Computed values

Task: estimate the LDA result for CsCl-type CuSc.
Answer: N(E) within ~0.2 eV of EF 0.665 states/eV per atom and mean carrier speed at the Fermi energy 4.838 10⁵ m/s

Q: What does WC give for GeTa [P6_3/mmc, #194]?
A: The N(E) within ~0.2 eV of EF is 0.862 states/eV per atom.